Computed values

Crystal; Space group; System; Method; Remark; Result
Pd₇Cd; Fm3̄m; -; OFR2; -; computed band gap 0.00 eV
Mn2Fe3Co5; P4/mmm; -; GGA-PBEsol; -; computed band gap 0.00 eV
MoSn₂S₃Se₃; R3; -; rev-vdW-DF2; -; density of states within about 0.2 eV of the Fermi level 0.287 states/eV per atom
Y3Pd2Mg4; C2/m; -; PET-OMAD-S (machine-learned potential); -; volume 23.3 Å³/atom
ordered Sn₀.₇₅Ge₀.₂₅Te; P2/c; +3% uniaxial strain along [001]; r²SCAN; -; volume 31.7 Å³/atom
SrPt2PbGe; P4/nmm; -; r²SCAN; -; volume 22.2 Å³/atom
C₁₀H₁₀I₄N₂Pt; C2/m; -; HSE06+D3(BJ); -; volume 14.0 Å³/atom
Al4Ni3Ag; P-4m2; -0.8% uniaxial strain along [001]; r²SCAN; -; "lattice constant a 3.701 Å; lattice constant c 7.689 Å; density 6.177 g/cm³; mean distance to the nearest neighbour 2.509 Å; shortest distance from Ni to its first shell of neighbours 2.495 Å; longest distance from Ni to its first shell of neighbours 2.853 Å"
ordered AlSe₀.₅S₀.₅; P6̄m2; -; r²SCAN+D3(BJ); -; lowest optical phonon at the zone centre (negative if imaginary) 23.81 cm⁻¹
SrNiS₃; P6₃/mmc; -; GGA-PBEsol; -; density of states within about 0.2 eV of the Fermi level 0.526 states/eV per atom
Nd₂FeCoO₆; P4/mmm; at 10 GPa; revTPSS; doubtful: the cells may be in different spin or electronic states, so their differences needn't come from the stated change; "density of states within about 0.2 eV of the Fermi level 0.526 states/eV per atom; spin polarisation near the Fermi level -7.18 %; largest spin moment on one atom 2.836 μB"
C5H8NO3PS; P21/c; -; rVV10; -; energy of formation -0.59 eV/atom
Sr₃Ga₂SnGe; Imm2; -; PET-OMat-S (machine-learned potential); -; lowest optical phonon at the zone centre (negative if imaginary) 36.88 cm⁻¹
FeRhPd; P4/nmm; -; LDA; -; net moment 0.99 μB/atom
Ru3CuAl4; P2/m; -; GGA-PBEsol; -; density of states within about 0.2 eV of the Fermi level 0.445 states/eV per atom
Ba₅Hf₄O₁₃; I4/mmm; +1% uniaxial strain along [001]; CHGNet 0.3.0 (machine-learned potential); -; "energy relative to the unstrained cell 0.861 meV/atom; uniaxial stress, positive in tension 1.701 GPa"